Simulation summary

crystal	symmetry	system	method	remark	result
ordered Sc0.125Al0.75Ga0.125N	P3m1	+3.6% uniaxial strain along [0001]	rSCAN	-	calculated minimum direct band gap 3.295 eV
C10H6Ga2F4N4	C2/m	+1.5% uniaxial strain along [001]	r²SCAN+D3(BJ)	-	lattice parameter a 10.45 Å; unit-cell parameter b 9.313 Å; unit-cell parameter c 6.319 Å; density 2.162 g/cc; mean nearest-neighbour (NN) spacing 1.308 Å; minimum distance from F to its nearest neighbors 1.761 Å
V2Pt2Se5Te3	P3m1	-	PBEsol+DMFT	-	largest persistent d-electron local moment in the paramagnet 1.748 μ_B; maximum equal-time d-shell moment 2.303 μ_B; quasiparticle mass enhancement 2.654
Zr4TiAl3	Fmmm	-	r²SCAN	-	E_form -0.37 eV/atom
montroydite (mercuric oxide)	-	+1.5% uniaxial strain along [100]	r²SCAN+rVV10	-	CBM effective mass 1.24 m₀
Sb6TeO12	R-3	-	SevenNet-l3i5 (machine-learned potential)	-	shear modulus (VRH average) 7.58 GPa; polycrystalline Young's modulus (Hill) 19.38 GPa; elastic stiffness constant C11 15.23 GPa; elastic stiffness constant C12 7.53 GPa; elastic stiffness constant C13 9.92 GPa; elastic stiffness constant C33 74.59 GPa
SrRh2SiGe	P4/nmm	-	PET-MAD-S 1.6 (machine-learned potential)	without LO-TO splitting	highest-frequency Γ mode without LO–TO splitting 346 cm-1
C6H10O6	C2	at 4 GPa	r²SCAN+D3(BJ)	-	CBM effective mass 5.88 m₀
ScSnBr5	Immm	-	r²SCAN	-	density 3.711 g/cc; mean nearest-neighbour (NN) spacing 2.668 Å; lattice parameter a 5.203 Å; unit-cell parameter b 8.811 Å; unit-cell parameter c 10.99 Å; d_avg (Br site to first-shell neighbours) 2.636 Å
zinc selenate	I41/a	+0.75% uniaxial strain along [100]	r²SCAN+D3(BJ)	doubtful: two programs disagree under rev-vdW-DF2	unit-cell parameter c 13.47 Å
HfNbRuNi	P4mm	-	PBEsol+SOC	doubtful	D(E) averaged from about 0.2 eV below to about 0.2 eV above E_F 0.971 states/eV per atom
BTe	Fmm2	+3.38% shear strain between [010] and [100]	M08-HX	doubtful: the k-points may have missed a band edge, or a crossing of bands	calculated electronic band gap 3.79 eV
NaCu2VS4	P-42m	+1.2% uniaxial strain along [110]	DFT-LDA	-	CBM effective mass 2.51 m₀
H4Pb2CuO4Br2	P4mm	-	TASK	-	largest single-site spin moment (m_max) 0.665 μ_B
PdSn3	Cmce	+1% biaxial strain in the (001) plane, other dimensions held	SevenNet-0 (machine-learned potential)	-	energy difference ΔE with respect to the unstrained lattice 1.549 meV per atom; average in-plane normal stress (+ tensile, − compressive) 1.024 GPa
Cr3C2	Cmcm	+2% biaxial strain in the (001) plane	HSE	-	D(E) averaged from about 0.2 eV below to about 0.2 eV above E_F 0.424 states/eV per atom; energy difference ΔE with respect to the unstrained lattice 13.59 meV per atom; average in-plane normal stress (+ tensile, − compressive) 12.05 GPa